[vdW-DF2] NiTiSi2 [Pmn2_1, #31]: density of states within about 0.2 eV of the Fermi level = 0.374 states/eV per atom
[DFT (PBE)] ReTe2 [Pa-3, #205], (0 0 1) surface plane, film 6.5 angstroms in thickness: density of states within about 0.2 eV of the Fermi level = 0.576 states/eV per atom